Calculated properties

RbCuGeF6 (P312) by BEEF-vdW → me* 0.69 m_e
CuAlW2O8 (copper aluminum tungsten oxide) (P-3m1) by HSE06 hybrid DFT → computed band gap 3.86 eV